Simulation summary

HfNbO₄ (P4̄m2), -4.5% uniaxial strain along [100], other dimensions held
functional: MACE-MPA-0 (machine-learned potential)
energy relative to the unstrained cell: 27.03 meV/atom
uniaxial stress, positive in tension: -17.78 GPa